K4Cu4SeS3 in Imm2, -1.2% biaxial strain in the (010) plane by DFT-r2SCAN => lowest Γ-point phonon frequency excluding acoustic modes (imaginary reported as negative) 60.50 cm⁻¹
CsF2 in I4/mmm, [110]–[001] shear strain: +5.4% by DFT-PBEsol => calculated band-gap energy 0.00 eV
Ti2W in C2/m by DFT-PBEsol => lowest Γ-point phonon frequency excluding acoustic modes (imaginary reported as negative) 78.93 cm⁻¹
ZrVI6 in P-31m by DFT (LDA) (remark: not the ground state) => volume 33.8 Å³ per atom
GeAs2Te4 in R-3m by DFT (LDA) => E_f -0.04 eV/atom
TiNbSi4 in F222 by HSE12s => volume 14.1 Å³ per atom
MgYZn2Hg in I-4m2 by SCAN => electronic density of states near the Fermi level (within about 0.2 eV) 0.536 states/eV per atom
Mn3FeAl4 in P4/mmm by DFT-PBEsol (remark: doubtful) => Debye temperature from elastic constants 567.2 K
Hf2TiS4Se2 in P3m1, same cell size and shape as Hf2SnS4Se2 by r²SCAN+D3(BJ) (remark: without LO-TO splitting) => maximum zone-center phonon frequency (no LO-TO splitting) 321 cm⁻¹
Ir4Fe in R-3m by DFT-PBEsol => transverse sound velocity v_t of the polycrystalline aggregate 3.212 km/s, Debye temperature from elastic constants 444.8 K
ordered Ge0.5Si3.5C in R3m by HSE03 => volume 16.3 Å³ per atom
Sn2GeSi in R3m by DFT-PBEsol (remark: without LO-TO splitting) => maximum zone-center phonon frequency (no LO-TO splitting) 332 cm⁻¹
ZrHfAlC in P-3m1 by MACE-MPA-0 (machine-learned potential) => lowest Γ-point phonon frequency excluding acoustic modes (imaginary reported as negative) 59.67 cm⁻¹
In4NAs3 in R3m by PET-OMat-S (machine-learned potential) => lowest Γ-point phonon frequency excluding acoustic modes (imaginary reported as negative) 33.06 cm⁻¹
MoNi3Al2 in P4/mmm by DFT-HSE06 => single-crystal elastic constant C33 249.2 GPa, single-crystal elastic constant C44 143.1 GPa, ν_VRH 0.306, polycrystalline longitudinal sound velocity 6.520 km/s, transverse sound velocity v_t of the polycrystalline aggregate 3.448 km/s, Debye temperature from elastic constants 501.0 K
GeSi5 in P3m1 by M11 => calculated smallest direct gap 6.207 eV
zinc germanium dinitride in R-3m by DFT-PBEsol => single-crystal elastic constant C13 95.25 GPa, single-crystal elastic constant C33 422.6 GPa, single-crystal elastic constant C44 54.72 GPa, ν_VRH 0.297, polycrystalline longitudinal sound velocity 6.961 km/s, transverse sound velocity v_t of the polycrystalline aggregate 3.741 km/s
Mg4Pt3AuGa2 in C2, ε_biax = +3% in the (001) plane, all other strains zero by PET-OMAD-S (machine-learned potential) => strain-induced change in total energy 21.27 meV per atom, mean biaxial stress (tension positive) 6.006 GPa
Ti2SnS5Te in P1 by r²SCAN+SOC => electronic density of states near the Fermi level (within about 0.2 eV) 0.125 states/eV per atom
scheelite strontium tungsten oxide by DFT-HSE06 => calculated band-gap energy 6.09 eV
Ag5Al in P4/mmm, at 6 GPa by DFT-r2SCAN => a 2.868 Å, c lattice constant 11.73 Å, calculated density 9.741 g/cm^3, average nearest-neighbor distance 2.787 Å, shortest Ag–neighbor distance in the first coordination shell 2.725 Å, distance from Ag to its farthest first-shell neighbor 2.882 Å
NbV5N3 in Cm by r²SCAN+rVV10 (remark: doubtful: it includes the strain energy of another functional's geometry) => E_f -1.12 eV/atom
Hf4AgSnN2 in P-6m2 by DFT-r2SCAN => basal-plane resistivity due to electron-phonon scattering at room temperature 21.36 μΩ cm, phonon-induced electrical resistivity in the c direction at room temperature 230.3 μΩ cm, EPC constant λ 0.304, electronic mean free path at room temperature 7.480 nm
KRb3AuICl2 in Pm by DFT-PBEsol => polycrystalline longitudinal sound velocity 2.470 km/s, transverse sound velocity v_t of the polycrystalline aggregate 1.347 km/s, Debye temperature from elastic constants 132.6 K